First-principles data

With r²SCAN+rVV10, we obtain for C10H11ClN2O2S in P-1 an average volume of carbon atoms by Bader partitioning of 8.9 Å3, an average volume of hydrogen atoms by Bader partitioning of 5.8 Å3, an average volume of oxygen atoms by Bader partitioning of 15.8 Å3, an average volume of nitrogen atoms by Bader partitioning of 13.6 Å3, an average volume of sulfur atoms by Bader partitioning of 31.3 Å3 and an average volume of chlorine atoms by Bader partitioning of 30.0 Å3. With r2SCAN, we obtain for antifluorite Be$_2$C an average volume of beryllium atoms by Bader partitioning of 1.5 Å3 and an average volume of carbon atoms by Bader partitioning of 17.1 Å3. With r²SCAN+rVV10, we obtain for Cs$_2$NaCmAt$_6$ in Fm-3m an average volume of cesium atoms by Bader partitioning of 46.5 Å3, an average volume of sodium atoms by Bader partitioning of 9.5 Å3, an average Bader volume of Cm of 21.9 Å3 and an average volume of astatine atoms by Bader partitioning of 60.5 Å3. With r²SCAN+rVV10, we obtain for C$_{14}$H$_{10}$F$_2$N$_2$ in P2$_1$/c an average volume of carbon atoms by Bader partitioning of 10.0 Å3, an average volume of hydrogen atoms by Bader partitioning of 6.3 Å3, an average volume of nitrogen atoms by Bader partitioning of 15.0 Å3 and an average volume of fluorine atoms by Bader partitioning of 16.4 Å3. With r²SCAN+rVV10, we obtain for La$_6$As$_2$PSe$_3$ in C2/m an average volume of lanthanum atoms by Bader partitioning of 23.1 Å3, an average volume of arsenic atoms by Bader partitioning of 34.5 Å3, an average volume of phosphorus atoms by Bader partitioning of 32.6 Å3 and an average volume of selenium atoms by Bader partitioning of 33.9 Å3. With r2SCAN, we obtain for intermetallic SrMg$_7$Ag$_5$ in Imm2 an average volume of strontium atoms by Bader partitioning of 20.9 Å3, an average volume of magnesium atoms by Bader partitioning of 10.7 Å3 and an average volume of silver atoms by Bader partitioning of 35.5 Å3. With r²SCAN+U+rVV10, we obtain for the lithium thallium molybdenum chloride LiTl$_2$MoCl$_6$ in R-3m an average volume of lithium atoms by Bader partitioning of 3.4 Å3, an average volume of thallium atoms by Bader partitioning of 30.8 Å3, an average volume of molybdenum atoms by Bader partitioning of 13.5 Å3 and an average volume of chlorine atoms by Bader partitioning of 27.7 Å3. With r²SCAN+rVV10, we obtain for C$_{24}$H$_{16}$N$_8$O$_{12}$ in P-1 an average volume of carbon atoms by Bader partitioning of 9.4 Å3, an average volume of hydrogen atoms by Bader partitioning of 5.2 Å3, an average volume of oxygen atoms by Bader partitioning of 16.8 Å3 and an average volume of nitrogen atoms by Bader partitioning of 10.1 Å3.